compound; space group; system; theory; E_strain [meV per atom]; uniaxial stress σ (positive in tension) [GPa]
Ag2BiAsO6; C2, No. 5; -1.2% uniaxial strain parallel to [100]; PET-OMat-S (machine-learned potential); 0.817; -1.466